Q: What does DFT-r2SCAN give for RbNaTlF₃ in P2₁/m?
A: The nearest neighbours (Na–F) is 2.26 Å, the nearest neighbours (Tl–F) is 2.44 Å and the nearest neighbours (Rb–F) is 2.77 Å.